First-principles data

We ran r2SCAN on an In atom (neighbours O at 2.08, 2.10, 2.21, 2.22, 2.30 and 2.33 Å; nearest metal Zn at 2.97 Å; 2.53 Å from the defect) at an O vacancy (charge +2; the missing O was bonded to 3 In and 1 Zn; nearest metals In at 2.0 Å, Zn at 2.4 Å, In at 2.5 Å, In at 2.6 Å and Zn at 3.2 Å) in a-InZnO (In:Zn = 2:1) (remark: such values missed their lab check, which had only other elements; a learned potential made the glass; the sign means little, as η is near 1) and found that its quadrupole coupling constant C_Q of ¹¹⁵In is 178 MHz and its electric-field-gradient (EFG) asymmetry η is 0.99.

When an In atom (bonded to 5 O; 3.76 Å from the defect) at an O vacancy (charge 0; the missing O was bonded to 4 In; nearest metals In at 1.9 Å, In at 2.3 Å, In at 2.5 Å, In at 2.7 Å and Zn at 3.1 Å) in amorphous In-Zn oxide (In:Zn = 5:1) is calculated with LAK on r2SCAN geometries (remark: such values missed their lab check, which had only other elements; a learned potential made the glass; it may ionize in a larger cell), the quadrupole coupling constant C_Q of ¹¹⁵In is -115 MHz.